| Formula | Symmetry | Functional | Result |
|---|---|---|---|
| TiFeTe | F4̄3m, cubic | r2SCAN | shear modulus (Hill average) 82.91 GPa; Young's modulus (Hill average) 211.6 GPa; elastic constant C11 301.4 GPa; elastic constant C12 85.61 GPa; elastic constant C44 69.46 GPa |
| ZnBiInS4 | Imma | PET-MAD-S 1.6+D3(BJ) (machine-learned potential) | shear modulus (Hill average) 24.77 GPa; Young's modulus (Hill average) 66.49 GPa; Poisson's ratio (Hill average) 0.342; longitudinal speed of sound in a polycrystal 4.386 km/s; transverse speed of sound in a polycrystal 2.148 km/s; elastic Debye temperature 253.0 K |